At the HSE12s level, a Ga dopant on a Ge site (GaGe) (next to 1 C) in C2Ge5Si9 in #25 (1-in-20 replacement) shows a density of states within about 0.4 eV of the Fermi level of 0.060 states/eV per atom.